First-principles data

a free-standing (011) film of 8 cation layers cut from polar orthorhombic (Pca21) Hf0.5Zr0.5O2, polar axis c, Hf and Zr in alternate planes, with 2 H2O taken up on each face and 1 × (H⁺ taken off on the positive face and H⁺ added on the negative face) per 37 Å² cell
functional: one-shot HSE06 on r2SCAN+rVV10 orbitals and geometries
remark: not checked against measurements; the bare film is only metastable
energy change from the bare film (per cell, taking up H2O, negative if favorable): -6.367 eV

polar o-phase (Pca21) ZrO2 (100) film with 6 layers of metal ions and vacuum on both sides, polar axis along c, 1 NH3 adsorbed on each surface per 26 Å² cell
functional: r2SCAN on r2SCAN+rVV10 geometries
remark: not checked against measurements; the bare film is only metastable
energy change from the bare film (per NH3 taken up, negative if favorable): -1.048 eV

polar o-phase (Pca21) HfO2 (101) film with 8 layers of metal ions and vacuum on both sides, polar axis [001], 1 added O (peroxo) per side per 36 Å² cell
functional: r2SCAN on r2SCAN+rVV10 geometries
remark: not checked against measurements; includes the effect of the field from its faces' net charge; the bare film is only metastable; it may have no barrier to the lower form; only metastable
energy change from the bare film (per O added as a peroxide, taking up O2, negative if favorable): -0.317 eV